Al_Hf at the 180° domain wall on (010) in polar orthorhombic HfO2 (space group Pca2_1), tetragonal pattern retained, polar layers in registry, -2% biaxial strain perpendicular to the polar axis, charge state -1, defect at fractional (0, 0, 0) of the non-polar parent, 52 Å² of wall area per defect, wall motion with oxygen remaining inside its cation tetrahedron by LDA on r2SCAN+rVV10 geometries (remark: not checked against measurements; may be far too low, as this method favours a form midway through the step) → activation energy for motion of an equal area of pristine domain wall 0.064 eV
V_O point defect at the 180° DW on (100) in o-HfO2 (Pca2_1), wall without tetragonal-mode reversal or polar-layer shift, moving with O kept inside its metal tetrahedron, one q = +1 defect per 51 Å² of wall, located at (0.25, 0.75, 0.25) in the non-polar parent cell, 3-fold O site by HSE06 on r2SCAN+rVV10 geometries (remark: not checked against measurements; depends on the cell's width) → activation energy for motion of an equal area of pristine domain wall 0.337 eV